Computed values

Compound; Symmetry; Theory; Remark; Result; experiment
α-ferric oxide; R-3c; r2SCAN linear response, Monte Carlo; -; antiferromagnetic ordering temperature T_N from linear-response exchange parameters 1044 K; Néel temperature = 948 K (α, weak ferromagnetism)
ScNiBe2; R-3m; PBE; -; "volumetric mass density 4.16 g/cm³; decomposition energy ΔEd (compound minus competing phases) 26 meV per atom; cohesive energy (E_coh) 4.40 eV/atom; electronic density of states at the Fermi level N(EF) 0.63 per eV per atom"; -
NiSi(BO3)2; R-3; r2SCAN+U; the magnetic order is undecided; "maximum local magnetic moment 1.74 μB; volume magnetization μ0M 0.29 T; energetic preference for ferromagnetism over the lowest-lying alternative ordering 0.0 meV per magnetic atom"; -
K2MoCl6; I4/mmm; r²SCAN; -; magnetic moment per atom 0.0 μB per atom; -
ZnMn2O4; Fddd; r²SCAN; -; magnetic moment per atom 0.0 μB per atom; -
cubic cesium silver indium chloride; -; r2SCAN+rVV10; -; "volumetric mass density 4.11 g/cm³; decomposition energy ΔEd (compound minus competing phases) -20 meV per atom; cohesive energy (E_coh) 3.28 eV/atom"; -
sodium ferrate (Na2FeO4); Fd-3m; r²SCAN; -; V/N 12 Å³/atom; -
nickel monophosphide (NiP); Pbca; PBE; -; magnetic moment per atom 0.0 μB per atom; -
Ho5Tl3; Pnma; r²SCAN; 4f moments left out; magnetic moment per atom 0.0 μB per atom; -
defect chalcopyrite cadmium indium telluride; -; HSE06; -; computed direct band gap 1.67 eV; smallest direct gap = 1.25 eV
Nb2CO2; R-3m; r2SCAN+rVV10; -; V/N 12 Å³/atom; -
LiCaSiB7; Pmc21; r²SCAN; -; "volumetric mass density 2.22 g/cm³; cohesive energy (E_coh) 5.45 eV/atom; electronic density of states at the Fermi level N(EF) 0.10 per eV per atom"; -
MnFeO3; P1; r²SCAN; -; "maximum local magnetic moment 3.71 μB; volume magnetization μ0M 0.00 T; energetic preference for ferromagnetism over the lowest-lying alternative ordering -174 meV per magnetic atom"; -
KLaCrOsO6; F-43m; r²SCAN; -; "maximum local magnetic moment 2.17 μB; volume magnetization μ0M 0.00 T"; -
potassium hexachlorotechnetate (K2TcCl6); Fm-3m; r²SCAN; -; magnetic moment per atom 0.0 μB per atom; -
Na2PtP2; Cmcm; PBE; -; magnetic moment per atom 0.0 μB per atom; -
Co2OBr2; I-4m2; r²SCAN; -; magnetic moment per atom 0.0 μB per atom; -
carbonyl sulfide (COS); R3m; HSE06; -; computed band gap 5.9 eV; -
CuAuIn2Te4; P-42m; HSE06; -; computed direct band gap 1.27 eV; -
delafossite CuInO2; R-3m; r²SCAN; -; "volumetric mass density 6.39 g/cm³; decomposition energy ΔEd (compound minus competing phases) 21 meV per atom; cohesive energy (E_coh) 4.32 eV/atom"; -
Cu3Au-type ScIr3; -; r²SCAN; -; V/N 15 Å³/atom; -
Hf2Ir2Sn; P3m1; PBE; -; "volumetric mass density 14.30 g/cm³; decomposition energy ΔEd (compound minus competing phases) 27 meV per atom; cohesive energy (E_coh) 6.90 eV/atom"; -
Rb3TaTe4; I-43m; r²SCAN; -; V/N 44 Å³/atom; -
MnCr2VO8; Imm2; r2SCAN+U; -; "volumetric mass density 4.89 g/cm³; decomposition energy ΔEd (compound minus competing phases) 32 meV per atom; electronic density of states at the Fermi level N(EF) 0.11 per eV per atom"; -
LuY2O4I; Cmc21; HSE06; -; "computed direct band gap 5.58 eV; volumetric mass density 6.47 g/cm³"; -
HfPdSb; Pnma; PBE; -; "volumetric mass density 11.44 g/cm³; decomposition energy ΔEd (compound minus competing phases) 66 meV per atom; cohesive energy (E_coh) 4.85 eV/atom; electronic density of states at the Fermi level N(EF) 0.36 per eV per atom"; -
PtSbS; P213; r²SCAN; -; "volumetric mass density 9.52 g/cm³; decomposition energy ΔEd (compound minus competing phases) 28 meV per atom; cohesive energy (E_coh) 4.17 eV/atom; electronic density of states at the Fermi level N(EF) 0.42 per eV per atom"; -
U2GeO2; P-3m1; r²SCAN; -; magnetic moment per atom 0.0 μB per atom; -
Li4SrAs2; R-3m; HSE06; -; computed band gap 1.5 eV; -
silver iodate (AgIO3); P21/c; r²SCAN; -; E_form -0.3 eV/atom; AgIO3 (Pca21): formation enthalpy = -42.02 kcal/mol, or -0.3644 eV/atom (298 K)
LuIr3Be2; P6/mmm; PBE; -; magnetic moment per atom 0.0 μB per atom; -
LiSrAlSb2; P3m1; r2SCAN+rVV10; -; E_form -0.8 eV/atom; -